First-principles data

formula & space group & case & theory & remark & result \\
\hline
ordered SnS₀.₅Se₁.₅ & P3m1 & - & r²SCAN+D3(BJ) & - & density of states within about 0.2 eV of the Fermi level 0.344 states/eV per atom \\
CoNiW2P4 & P-3m1 & +4.5% shear strain between [0001] and [1-100] & PBEsol & - & density of states within about 0.2 eV of the Fermi level 0.318 states/eV per atom; energy relative to the unstrained cell 14.38 meV/atom; shear stress 7.889 GPa \\
Nb & - & +3.6% shear strain between [110] and [001] & vdW-DF-C09 & - & density of states within about 0.2 eV of the Fermi level 1.529 states/eV per atom; mean Fermi velocity 5.580 10⁵ m/s \\
La₃LuCo₄Sn₂ & Amm2 & at 4.5 GPa & r2SCAN & doubtful: it relaxed to a cell whose proportions differ from the given one's by over 8% & density of states within about 0.2 eV of the Fermi level 0.694 states/eV per atom; spin polarisation near the Fermi level -34.54 %; largest spin moment on one atom 1.315 μB \\
PdAgZnGa & F4̄3m & - & r²SCAN+SOC & - & density of states within about 0.2 eV of the Fermi level 0.275 states/eV per atom; mean Fermi velocity 12.10 10⁵ m/s \\
Al3PAs2 & Immm & - & LDA & - & density of states within about 0.2 eV of the Fermi level 0.363 states/eV per atom \\
MoFeIr2 & P4/mmm & - & optB86b-vdW & - & density of states within about 0.2 eV of the Fermi level 0.766 states/eV per atom; mean Fermi velocity 3.954 10⁵ m/s \\
RuNiCu₅Al & Pmm2 & - & optPBE-vdW & - & density of states within about 0.2 eV of the Fermi level 0.794 states/eV per atom \\
PtPd₂Au & P4/mmm & +3% biaxial strain in the (001) plane, other dimensions held & HSE06 & - & density of states within about 0.2 eV of the Fermi level 0.985 states/eV per atom; mean Fermi velocity 3.638 10⁵ m/s; energy relative to the unstrained cell 31.11 meV/atom; mean in-plane stress, positive in tension 9.544 GPa \\
WAg & Pm3̄m & at 12 GPa & r2SCAN & - & density of states within about 0.2 eV of the Fermi level 1.128 states/eV per atom; mean Fermi velocity 4.122 10⁵ m/s \\
SnPdTe3Se & P3m1 & +1.5% biaxial strain in the (0001) plane, other dimensions held & PBEsol & - & density of states within about 0.2 eV of the Fermi level 0.457 states/eV per atom; energy relative to the unstrained cell 5.033 meV/atom; mean in-plane stress, positive in tension 2.043 GPa \\
Zr₄SiN₅ & R3̄m & - & PBEsol & doubtful & density of states within about 0.2 eV of the Fermi level 0.364 states/eV per atom \\
YCoFeGe2 & I-4m2 & - & LAK & - & density of states within about 0.2 eV of the Fermi level 0.457 states/eV per atom \\
Mo₄AuGeC₂ & P6̄m2 & - & r²SCAN+SOC & - & density of states within about 0.2 eV of the Fermi level 0.541 states/eV per atom \\
NiGe & C2/m & +1.5% biaxial strain in the (001) plane & r²SCAN+rVV10 & - & density of states within about 0.2 eV of the Fermi level 0.371 states/eV per atom; energy relative to the unstrained cell 4.792 meV/atom; mean in-plane stress, positive in tension 3.953 GPa \\
CaCuO₂ & Cmmm & -1.5% biaxial strain in the (010) plane & PBEsol & - & density of states within about 0.2 eV of the Fermi level 0.271 states/eV per atom; energy relative to the unstrained cell 4.548 meV/atom; mean in-plane stress, positive in tension -4.358 GPa \\